Task: estimate the DD-r2SCANH+SOC result for GaCl$_{3}$ in P$\bar{1}$ (at 3 GPa).
Answer: calculated smallest direct gap 6.655 eV

Task: estimate the optB88-vdW result for CuInGeS$_{4}$ in I$\bar{4}$ (on the lattice of CuInSiS4).
Answer: calculated smallest direct gap 1.115 eV